According to PBE0-D3(BJ)/SMD//B3LYP-D4 with no outer waters and a literature proton hydration energy, H⁺ dissociation from aqueous [Ta(HPO₄)(OH)₄(H₂O)]⁻ to form [TaO(HPO₄)(OH)₃(H₂O)]²⁻ (ligand, in any protonation state: phosphate) (remark: the same calculation in ωB97M-V/SMD missed its lab check; the method's mean absolute error on like measurements is 4.1 log units) has a −log₁₀ K_a (T = 25 °C) of 7.7.

At the rev-vdW-DF2 level, Co(iPr-dad)2 adsorbed on Si-terminated CoSi2(111) precovered with 2.0 N(CH3)2 per nm² (1.49 nm² cell, iPr-dad: 1,4-diisopropyl-1,4-diazabutadiene) shows a d_max(C-C) within the adsorbate of 1.53 Å, a maximum Co-N bond length within the adsorbate of 1.90 Å and a maximum C-N bond length within the adsorbate of 1.48 Å.

At the BEEF-vdW on rescaled rev-vdW-DF2 geometries level, B in place of one Al atom 5.7 Å below the Al-terminated NiAl(100) surface (remark: the same calculation in rev-vdW-DF2 missed its lab check on pure metals; the clean slab may be magnetic) shows a formation energy of substitutional B at the Al site relative to BH₃(g) − 3/2 H₂(g) and Al(s) of 1.37 eV.

According to HSE06 hybrid DFT, polar orthorhombic ZrO₂ (space group Pca2_1) with 6.25% of the cations replaced by Mg and 6.25% by W (fully relaxed, single Zr₂₈Mg₂W₂O₆₄ SQS) (remark: not checked against measurements) has a lattice parameter a of 5.267 Å, a b-axis lattice constant of 5.033 Å and a cell parameter c of 5.070 Å.

According to HSE06 hybrid DFT, a complex of a S atom occupying a N lattice site and a Li atom occupying an Al lattice site in wurtzite aluminum nitride (charge +1, spin 1, about Cs symmetry, nucleus: Al with 4 N at 1.88 to 1.90 Å, 4.62 Å from the atom with the most spin, mean of 2 alike) has a quadrupole coupling constant C_Q(²⁷Al) of -2.05 MHz, an EFG asymmetry parameter η of 0.89, a spin density integrated over the atom's Voronoi cell of 0.003 electrons, a site-projected net spin of p character (PAW sphere) of 0.002 electrons and a d-orbital spin population in the atom's PAW sphere of 0.001 electrons.

At the r2SCAN+rVV10 level, an S atom (bonded to 2 H, and to Hf of the surface; donating 2 H bonds to O) of intact adsorbed H2S on hydroxylated m-HfO₂(001) at a bridging OH coverage of 7.6 nm⁻² (surface concentration Γ = 0.95 nm⁻²) shows a distance from S to its nearest bonded H neighbour of 1.35 Å, a d_max(S–H) of 1.36 Å, a d(S–Hf_surf) of 2.87 Å, a r(H···O) of the shortest donated H-bond of 2.07 Å and a height along the surface normal, measured from the adsorbate-free slab's topmost heavy atom of 1.5 Å.

At the harmonic transition-state theory on RPBE//rev-vdW-DF2 level, zinc-assisted abstraction RuOF₄* + Zn* → RuOF₃* + ZnF* on Ru(0001) precovered with 15.7 Zn per nm² (surface cell area 1.02 nm²) (remark: an adsorbed state may be short-lived; the path may rise further; the barrier may be too low, as DFT didn't follow the whole path; a lower minimum lies just before the saddle; only an estimate, as no saddle converged; may be too fast, as any rise to the separated fragments isn't counted) shows a log10 of the forward rate coefficient in s⁻¹ per surface site at 200 °C, for unit coverages of the reactants of 10.7, a log10 of the forward rate coefficient in s⁻¹ per surface site at 300 °C, for unit coverages of the reactants of 10.9 and a log10 of the forward rate coefficient in s⁻¹ per surface site at 400 °C, for unit coverages of the reactants of 11.1.

According to HSE06-D3(BJ)//r2SCAN+rVV10, the reaction H2O → OH* + H* (dissociative adsorption) on bare (001) surface of monoclinic WO₃ (1.08 nm² surface cell) (remark: r2SCAN+rVV10 missed its lab check on barriers) has an activation barrier from the adsorbed state of 1.25 eV, a transition state energy with respect to the isolated reactants of 0.24 eV, an E_a,rev of -0.09 eV and an energetic span of the reaction path (largest rise from any state to a later one) of 1.33 eV.

According to r2SCAN+rVV10, Y-doped tetragonal HfO₂ (P42/nmc, 12.5% cation substitution, 3.12% of O sites vacant for charge compensation) with dopants sequentially filling adjacent cation planes perpendicular to the b axis of the polar phase (no external stress, supercell composition Hf₂₈Y₄O₆₂) (remark: not checked against measurements; the tetragonal cell is distorted, and is tetragonal only on average) has a bulk modulus (Voigt–Reuss–Hill average) of 219 GPa and a G_H of 87 GPa.

According to ωB97M-V/C-PCM//B3LYP-D4, the conversion of HCl + Sn(OH)₃(OSnF(OH)₂) to SnFCl(OH)₂ + Sn(OH)₄ in water (1 mol dm⁻³ in pure water, undissociated forms, no explicit solvent) (remark: checked against only a few measurements) has a G(products) − G(reactants) at 25 °C of -54.0 kJ/mol.

At the r2SCAN+rVV10 level, an unsupported orthorhombic SnO₂(100) film (α-PbO₂ type, Pbcn, 2 cation layers) (Miller indices referred to a 4.7 × 5.7 × 5.2 Å cell, clean surface) (remark: not checked against measurements) shows a CN_eff (cation layer 1 from the surface, two-face average) of 4.8.

According to r2SCAN-D4//ωB97X-D3(BJ), the gas-phase dissociative electron attachment e⁻ + TeCl(OtBu) → TeCl + OtBu⁻ (remark: not checked against measurements) has a 0 K thermochemical limit for the reaction of 0.47 eV.

According to r2SCAN on HSE06 geometries, a complex of an O monovacancy and a B atom occupying a Mg lattice site in rock-salt magnesium oxide (charge 0, spin 1/2, about Cs symmetry, nucleus: O with 5 Mg at 1.96 to 2.05 Å, 2.81 Å from the atom with the most spin, mean of 2 alike) (remark: in a test radical the isotropic part was over 25% off the all-electron value) has an isotropic hyperfine parameter a for ¹⁷O of -28.8 MHz and a ¹⁷O dipolar hyperfine coupling T (A∥ = a_iso + 2T) of -4.78 MHz.

At the HSE06 hybrid DFT level, a Re atom occupying a Si lattice site in low quartz (silica) (charge +2, spin 1/2, about C2 symmetry, nucleus: O with 1 Si at 1.72 Å and 1 Re at 1.77 Å, 1.77 Å from the atom with the most spin, mean of 2 alike) shows a principal component of A(¹⁷O) with the smallest absolute value of 8.54 MHz, a ¹⁷O principal hyperfine coupling constant (middle by magnitude) of 12.2 MHz, a largest-magnitude principal value of the ¹⁷O hyperfine tensor of -30.7 MHz and a core-polarization contribution to the ¹⁷O isotropic hyperfine coupling constant of 7.61 MHz.

At the PBEsol on HSE06 geometries level, Cl on O's site next to Ta on Zr's site in monoclinic ZrO2 in P21/c (charge -1, spin 1/2, on the O site with 3 Zr at a mean 2.09 Å, about C1 symmetry, nucleus: O with 3 Zr at 2.04 to 2.15 Å, 3.44 Å from the atom with the most spin) (remark: this charge is never the stable one) shows an isotropic hyperfine parameter a for ¹⁷O of -2.73 MHz, a ¹⁷O dipolar hyperfine coupling T (A∥ = a_iso + 2T) of -1.64 MHz and a spin density integrated over the atom's Voronoi cell of 0.022 electrons.

According to HSE06 hybrid DFT, monoclinic P21/c HfO₂ co-doped with Mg (3.12%) and Nb (6.25%) on the cation sublattice (fully relaxed, single Hf₂₉Nb₂MgO₆₄ SQS) (remark: not checked against measurements) has a calculated E_g (counting any defect levels) of 4.57 eV.

According to DLPNO-CCSD(T)/CBS//B3LYP-D4 plus ωB97M-V/SMD solvation, the Si-H bond of Si(SiH₃)₂(OH)-H, a model cluster for silicon, oxidized by aqueous H₂O₂ in the presence of F⁻ (3 more H2O in the explicit shell, preassociated etchant at 1 mol/L, alternative to the lowest route, oxidation via several elementary steps) (remark: this method missed its lab check) has a ΔG‡ at 25 °C (maximum rise in G from the reactants or any prior minimum) of 92.4 kJ/mol.

At the r2SCAN meta-GGA level, an O atom (bonded to 3 Ga; 3.65 Å from the defect) at interstitial H (charge -1; as a hydroxyl; nearest metals Ga at 2.5 Å, Ga at 2.5 Å, Ga at 2.7 Å, Ga at 2.9 Å and Ga at 3.1 Å) in amorphous Ga₂O₃ (remark: not checked against measurements; a learned potential made the glass; metals trap two of the electrons; without the cell's charged background, about 0.2 eV higher per unit of positive charge; with the core hole its sign may differ) shows an initial-state contribution to the O 1s binding energy shift from the average over O atoms in the defect-free film of 0.41 eV and a change in the atom's initial-state O 1s binding energy on introducing the defect of 0.05 eV.

At the HSE06-D3(BJ)//r2SCAN+rVV10 level, the etch step (*Si)3Si(OH) + HCl(g) → (*Si)2SiCl(OH) + *SiH (HCl breaking the Si-Si back bond) on OH-passivated Si(111) with one OH per outermost Si atom (1.15 nm² surface cell) (remark: its k-points omit Γ, so the gap may be too wide) shows a calculated E_g of the thin slab before reaction, surface states included of 1.74 eV, a slab HOMO energy vs. vacuum before the reaction step of -4.91 eV, a pre-reaction lowest unoccupied energy level of the slab with respect to vacuum of -3.17 eV and a calculated E_g of the thin slab with adsorbed products, surface states included of 1.80 eV.

According to DFT (PBEsol), the band of the Ga-O stretch of O bonded to Ga and Si (mixed with the Si-O stretch of O bonded to Ga and Si; 2 modes per cell) at the reacting site after the step O-H* + O-SiH2(NHtBu)* → (O)2SiH2* + tBuNH2 (earlier: SiH2(NHtBu)2 binds at O-H and loses NHtBu as tBuNH2) on amorphous InGaZnO₄ with 6.9 OH/nm² (cell area 1.2 nm²) (remark: one small patch, and a learned potential made the glass; the product may have lower forms) has a mean length of the bonds involved in the stretch of 1.800 Å.

According to r2SCAN on r2SCAN+rVV10 geometries, a Cl atom (in Cl3Zr; bonded to Zr, and to Al of the surface) of reacted ZrCl4 (split into Cl3Zr (on Al and O) and Cl (on Al)) on bare amorphous Al2O3 (coverage 0.90 per nm²) (remark: one small patch, and a learned potential made the glass; other products may be lower) has a net Bader charge of the chlorine atom in the ground state of -0.73 e, a net Bader charge of the core-ionized chlorine atom, core-hole charge included of 0.02 e and an extra electrons in the adsorbate's Bader volumes with the core hole relative to the ground state (overestimate of charge transfer) of 0.18.

According to r2SCAN with half a core hole, an O atom (neighbours Zn at 1.92 Å (which has 4 O), In at 2.09 Å (6 O), In at 2.13 Å (5 O)) in amorphous In-Zn-O with In:Zn = 1:1 (sample 7, generated by quenching, no defect introduced, smeared by 1 eV, energy axis anchored to the peak position measured for ZnO) (remark: such values missed their lab check; a learned potential made the glass) has an O K-edge absorption onset at a cross section of 0.25 Mb of 530.99 eV, a center of mass of the O K-edge XAS spectrum between 528 and 548 eV of 538.53 eV, an oxygen K-edge absorption peak energy (1st of 5 peaks) of 533.2 eV, an O K-edge absorption peak energy (2nd of 5 peaks) of 536.0 eV, an E_peak (O K-edge absorption, peak 3 of 5) of 538.8 eV and an O K-edge NEXAFS peak position (4th of 5) of 543.2 eV.

At the DD-PBE0 on r2SCAN geometries level, an extra Mn atom in OSG (SiCOH) with a methyl group on every Si (ε_F = E_g/2, referenced to the VBM) (remark: not checked against measurements; the glass is a bond-switching model; a higher charge may be more stable; no lower charge was tried) shows a stable charge state q of 2 e.

At the r2SCAN meta-GGA level, the Co-decorated Σ9 (114)[11̄0] symmetric tilt grain boundary in fcc Ir (number of solute atoms per unit GB area = 0.8 nm⁻²) (remark: this method missed its lab check; a lower structure may exist) shows a minimum segregation energy over all sites, relative to the most stable bulk Ir site (negative if bound) of -0.22 eV.